Computed values

SrPdMnGe2 (I-4m2), (100) surface, 8.5 Å film
functional: HSE06
remark: doubtful: it includes the strain energy of another functional's geometry
γ_surf: 1.12 J/m^2

SrAg2GeS4 (I222), (001) surface, 3.8 Å film
functional: optB88-vdW
remark: doubtful: it includes the strain energy of another functional's geometry
γ_surf: 0.55 J/m^2

Pt3Al (Pm-3m), (311) surface, 7.0 Å film
functional: MEAM (force field)
γ_surf: 2.27 J/m^2

CaAg2S2 (11-20) surface (P-3m1), film thickness 10.3 Å
functional: HISS
remark: doubtful: it includes the strain energy of another functional's geometry
γ_surf: 0.66 J/m^2

V8W (101) surface (I4/mmm), film thickness 11.3 Å
functional: r²SCAN+SOC
γ_surf: 2.85 J/m^2

FeCu2Al4 (0001) surface (R-3m), film thickness 19.7 Å
functional: r²SCAN
remark: doubtful
γ_surf: 1.31 J/m^2

AgAl3 (100) surface (P4/nmm), film thickness 5.7 Å
functional: r²SCAN+D4
γ_surf: 0.99 J/m^2

Ba2Rh (11-20) surface (P-3m1), film thickness 8.8 Å
functional: BEEF-vdW
remark: doubtful: it includes the strain energy of another functional's geometry
γ_surf: 0.40 J/m^2

strontium titanate (SrTiO3) (P21/m), (100) surface plane, film thickness 16.1 Å
functional: r²SCAN
γ_surf: 1.01 J/m^2

CaHgI2 (11-20) surface (R-3m), film thickness 6.6 Å
functional: r²SCAN+SOC
remark: doubtful: it includes the strain energy of another functional's geometry
γ_surf: 0.20 J/m^2

BaSr (111) surface (Fd-3m), film thickness 11.0 Å
functional: MACE-MPA-0 (machine-learned potential)
γ_surf: 0.33 J/m^2

WPd2 (100) surface (Immm), film thickness 5.5 Å
functional: r²SCAN
γ_surf: 2.21 J/m^2